At the GGA-PBE level, GaIn2P2Sb [P3m1] (remark: doubtful: it includes the strain energy of another functional's geometry) shows a heat of formation of -0.1 eV atom⁻¹.

According to PET-OMAD-S (machine-learned potential), ZnCa2O2Cl2 [I4/mmm] (pressure: 15 GPa) has a volume of 14 Å³/atom.

At the MACE-MPA-0 (machine-learned potential) level, V3Ca2NaO10 [P4/mmm] shows a volume of 13 Å³/atom.

According to HSE03, AlIn2As3 [P3m1] (-2% [1-100] uniaxial strain) has a calculated E_g of 0.8 eV.